Computed values

Formula; Space group; Case; Functional; Result
ScNi2In; Fm-3m; -; r2SCAN; "density 7.65 g/cm³; cohesive energy 4.39 eV/atom; states at Fermi level 0.58 per eV per atom"
TlLu2AsSe2; R-3m; -; r2SCAN+rVV10; "density 8.32 g/cm³; energy above competing phases 26 meV/atom"
Ba7Co2O10; I4/mmm; -; r2SCAN; "density 6.08 g/cm³; cohesive energy 5.15 eV/atom"
LaAuN; C2/m; -; r2SCAN+rVV10; "density 9.55 g/cm³; energy above competing phases 123 meV/atom; cohesive energy 5.23 eV/atom"
LaHfO2N; Ima2; -; r2SCAN; "density 8.68 g/cm³; energy above competing phases 0 meV/atom; cohesive energy 7.28 eV/atom"
Li3VO4; I-42m; -; PBEsol; density 2.69 g/cm³
LiSrSb; F-43m; -; r2SCAN; "density 3.52 g/cm³; energy above competing phases 163 meV/atom; cohesive energy 2.95 eV/atom"
TlZrSe2; P63/mmc; -; r2SCAN; "density 7.35 g/cm³; cohesive energy 4.36 eV/atom; states at Fermi level 0.25 per eV per atom"
CaNi2Zn3; P6/mmm; no spin; r2SCAN; "density 6.36 g/cm³; cohesive energy 2.94 eV/atom; states at Fermi level 0.50 per eV per atom"
BaSi6ON8; Pnnm; -; r2SCAN; "density 3.76 g/cm³; energy above competing phases 18 meV/atom"
CsMnI3; P63/mmc; -; r2SCAN+U; "density 4.53 g/cm³; energy above competing phases -4 meV/atom"
Mg3O(OH)4; P-3m1; -; vdW-DF-cx; "density 2.59 g/cm³; energy above competing phases 17 meV/atom"
PbTa2S2; P-3m1; -; r2SCAN+rVV10; "density 10.09 g/cm³; cohesive energy 5.92 eV/atom; states at Fermi level 0.572 per eV per atom"
Rb2BeHfO4; I-4; -; r2SCAN+rVV10; "density 5.46 g/cm³; energy above competing phases 106 meV/atom; cohesive energy 5.66 eV/atom"
SnTa3S6; P63/mcm; -; r2SCAN; "density 6.70 g/cm³; energy above competing phases -39 meV/atom; cohesive energy 5.62 eV/atom; states at Fermi level 0.25 per eV per atom"
AgSbBr4; P2/m; -; r2SCAN+rVV10; "density 5.02 g/cm³; energy above competing phases 39 meV/atom; cohesive energy 2.53 eV/atom"